| crystal | space group | system | functional | remark | result |
|---|---|---|---|---|---|
| Mo3RuW2 | P4/mmm | at the lattice parameters of Ta3W2Ru | SOGGA11 | - | density of states within about 0.2 eV of the Fermi level 1.047 states/eV per atom |
| CsVS2 | C2/c | -2% uniaxial strain along [010] | PBEsol | - | density of states within about 0.2 eV of the Fermi level 0.579 states/eV per atom; spin polarisation near the Fermi level -48.61 %; largest spin moment on one atom 0.334 μB; energy relative to the unstrained cell 0.709 meV/atom; uniaxial stress, positive in tension -0.391 GPa |
| CuHf2P3 | P-4m2 | - | OFR2 | - | density of states within about 0.2 eV of the Fermi level 0.326 states/eV per atom |
| AlNbRu2 | Fm-3m | - | vdW-DF-cx | - | density of states within about 0.2 eV of the Fermi level 0.081 states/eV per atom |
| CuInGe | F-43m | - | optB88-vdW | - | density of states within about 0.2 eV of the Fermi level 0.302 states/eV per atom; mean Fermi velocity 8.663 10⁵ m/s |
| fluorite-type H2Mg | - | - | PBEsol | - | density of states within about 0.2 eV of the Fermi level 0.085 states/eV per atom; shear modulus (Hill average) 21.30 GPa; Young's modulus (Hill average) 57.30 GPa; energy relative to the rutile structure 90.04 meV/atom; Poisson's ratio (Hill average) 0.345; longitudinal speed of sound in a polycrystal 7.361 km/s |
| RhPdO2 | R-3m | -3% uniaxial strain along [11-20] | rev-vdW-DF2 | - | density of states within about 0.2 eV of the Fermi level 0.174 states/eV per atom; mean Fermi velocity 5.069 10⁵ m/s |
| CuIr3 | Cmmm | +2.4% uniaxial strain along [100], other dimensions held | TASK | - | density of states within about 0.2 eV of the Fermi level 1.407 states/eV per atom; mean Fermi velocity 3.439 10⁵ m/s |
| Ti6ZnAs2 | P-62m | - | PBEsol | - | density of states within about 0.2 eV of the Fermi level 0.698 states/eV per atom; shear modulus (Hill average) 78.99 GPa; Young's modulus (Hill average) 200.1 GPa; elastic constant C11 254.9 GPa; elastic constant C12 99.58 GPa; elastic constant C13 97.30 GPa |
| CrPb2 | I4/mmm | - | r2SCAN+SOC | not the ground state | density of states within about 0.2 eV of the Fermi level 0.584 states/eV per atom; largest spin moment on one atom 4.016 μB; largest orbital moment on one atom, in size 0.011 μB |
| AgAlF6 | R-3 | - | SOGGA11 | doubtful: a missing or small moment may come from starting with too little spin, or none | density of states within about 0.2 eV of the Fermi level 1.365 states/eV per atom |
| TiNi5 | Cmmm | -3% uniaxial strain along [001], other dimensions held | HSE06 | - | density of states within about 0.2 eV of the Fermi level 0.463 states/eV per atom; energy relative to the unstrained cell 9.615 meV/atom; uniaxial stress, positive in tension -9.444 GPa |
| Li3Zn | P6_3/mmc | - | r2SCAN+SOC | - | density of states within about 0.2 eV of the Fermi level 0.365 states/eV per atom |
| Ag2Co3Cu | C2/m | - | rev-vdW-DF2 | - | density of states within about 0.2 eV of the Fermi level 0.869 states/eV per atom; spin polarisation near the Fermi level -62.40 %; largest spin moment on one atom 1.635 μB |
| AlCTi2 MAX phase | P6_3/mmc | - | rMS-RPBEl | - | density of states within about 0.2 eV of the Fermi level 0.341 states/eV per atom |
| Cu5NiSn2 | Amm2 | - | PBEsol | - | density of states within about 0.2 eV of the Fermi level 0.371 states/eV per atom; shear modulus (Hill average) 43.52 GPa; Young's modulus (Hill average) 118.3 GPa; Poisson's ratio (Hill average) 0.359; longitudinal speed of sound in a polycrystal 4.586 km/s; transverse speed of sound in a polycrystal 2.150 km/s |
| Al4NiPtRh2 | R-3m | applied [1-100]–[0001] shear of +1.5% | HSE06 | - | density of states within about 0.2 eV of the Fermi level 0.388 states/eV per atom; energy relative to the unstrained cell -1.195 meV/atom; shear stress -1.847 GPa |
| Al4GaN3Sb2 | C2 | - | rSCAN | - | density of states within about 0.2 eV of the Fermi level 0.210 states/eV per atom |
| fluorite-type AuIn2 | - | +1.6% uniaxial strain parallel to [111] | PBEsol+SOC | - | density of states within about 0.2 eV of the Fermi level 0.346 states/eV per atom; mean Fermi velocity 10.82 10⁵ m/s; uniaxial stress, positive in tension 0.920 GPa |
| In2Te | R-3m | at 2 GPa | HSE06 | - | density of states within about 0.2 eV of the Fermi level 0.332 states/eV per atom |
| PdPtSr2 | R3m | - | PBEsol | - | density of states within about 0.2 eV of the Fermi level 0.736 states/eV per atom; mean Fermi velocity 2.325 10⁵ m/s; shear modulus (Hill average) 11.00 GPa; Young's modulus (Hill average) 29.26 GPa; elastic constant C11 78.78 GPa; elastic constant C12 43.99 GPa |
| Ni2Ti | Fd-3m | - | HSE06 | - | density of states within about 0.2 eV of the Fermi level 0.538 states/eV per atom; shear modulus (Hill average) 77.55 GPa; Young's modulus (Hill average) 206.3 GPa; elastic constant C11 318.6 GPa; elastic constant C12 144.0 GPa; elastic constant C44 71.64 GPa |
| NbPt2 | Immm | +3% uniaxial strain parallel to [010] | HISS | - | density of states within about 0.2 eV of the Fermi level 0.391 states/eV per atom; mean Fermi velocity 8.405 10⁵ m/s; energy relative to the unstrained cell 10.38 meV/atom; uniaxial stress, positive in tension 7.438 GPa |
| HfZr2 | P-6m2 | - | rev-vdW-DF2 | - | density of states within about 0.2 eV of the Fermi level 1.081 states/eV per atom; mean Fermi velocity 3.061 10⁵ m/s |